Cd3SnS2F6 in C2/m by r²SCAN -> me* (20° from [101]) 0.31 m_e, electron effective mass along b 0.32 m_e, me* (31° from [10−1]) 0.39 m_e
CsAgB2Br8 in P-3, No. 147 by r2SCAN+rVV10 -> in-plane (ab) electron effective mass 0.52 m_e, c-axis electron effective mass 0.48 m_e
Na2LiSbCl6 in R3, No. 146 by r2SCAN+rVV10 -> in-plane (ab) electron effective mass 4.4 m_e, c-axis electron effective mass 1.1 m_e
KPdHfF7 in Pnna, No. 52 by r²SCAN -> c-axis electron effective mass 22 m_e
Cu6MnTaS8 in P-4m2 by r²SCAN -> in-plane (ab) electron effective mass 26 m_e, c-axis electron effective mass 4.8 m_e
C26H22N4O2 in P-1 by r2SCAN+rVV10 -> me* (12° from [111]) 5.5 m_e, me* (12° from [1−10]) 13 m_e, me* (7° from [11−1]) 17 m_e
C13H16F3NO in P-1, No. 2 by r2SCAN+rVV10 -> electron eff. mass (13° off the (100) normal) 3.3 m_e, effective mass of electrons at an angle of 2° to the crystallographic b axis 7.4 m_e
Rb5Br4F in I4 by r2SCAN+rVV10 -> in-plane (ab) electron effective mass 0.41 m_e, c-axis electron effective mass 0.39 m_e
MgZnZrO4 in Imma, No. 74 by r²SCAN -> electron effective mass along a 0.45 m_e, electron effective mass along b 0.55 m_e, c-axis electron effective mass 0.57 m_e
Na2TlSbBr6 in R3, No. 146 by r2SCAN+rVV10 -> in-plane (ab) electron effective mass 1.7 m_e, c-axis electron effective mass 1.5 m_e
BaYb2CoO5 in Pnma by r2SCAN+U -> c-axis electron effective mass 7.7 m_e, electron effective mass along b 17 m_e
K2IrCl4F2 in I4/mmm, No. 139 by r²SCAN -> c-axis electron effective mass 29 m_e
Rb3Y3PuO8 in R-3m by r²SCAN -> in-plane (ab) electron effective mass 5.2 m_e
Ba2La3Cu2CmO10 in Amm2, No. 38 by r²SCAN -> c-axis electron effective mass 6.3 m_e, electron effective mass along a 7.3 m_e
GeO2 in C2/m, No. 12 by r²SCAN -> electron effective mass along b 0.26 m_e, me* (7° from [10−1]) 0.31 m_e, electron effective mass at 24° from c* 0.35 m_e
La2CoO5 in P1 by r2SCAN+U -> electron eff. mass (9° off the (100) normal) 0.60 m_e, effective mass of electrons at an angle of 9° to the crystallographic b axis 3.8 m_e, c-axis electron effective mass 28 m_e
KInSiS4 in Cmcm by r2SCAN+rVV10 -> c-axis electron effective mass 0.18 m_e, electron effective mass along b 0.60 m_e, electron effective mass along a 0.92 m_e
Cs4Pm3YS8 in R-3m, No. 166 by r2SCAN+rVV10 -> in-plane (ab) electron effective mass 0.46 m_e, c-axis electron effective mass 0.59 m_e
CH2ClI in Pna21 by r2SCAN+rVV10 -> c-axis electron effective mass 1.7 m_e, electron effective mass along a 2.0 m_e, electron effective mass along b 4.7 m_e
C12H24CaCl2N6O7 in C2, No. 5 by r2SCAN+rVV10 -> electron effective mass along b 2.5 m_e, electron effective mass along a direction 20° from [001] 5.7 m_e, electron eff. mass (20° off the (100) normal) 40 m_e
Rb5CuCl6 in C2/m by r2SCAN+rVV10 -> me* (3° from [10−1]) 0.40 m_e, me* (3° from [101]) 0.54 m_e, electron effective mass along b 0.55 m_e
Ta2Ru3Sn2 in R3m, No. 160 by r²SCAN -> in-plane (ab) electron effective mass 0.38 m_e, c-axis electron effective mass 0.29 m_e
GeO in Imm2, No. 44 by r2SCAN+rVV10 -> electron effective mass along a 0.36 m_e, electron effective mass along b 1.9 m_e, c-axis electron effective mass 2.1 m_e
C18H16N2S4 in P21/c, No. 14 by r2SCAN+rVV10 -> electron m* at 2° relative to the a axis 4.2 m_e, electron effective mass along b 7.0 m_e, electron effective mass at 2° from c* 8.6 m_e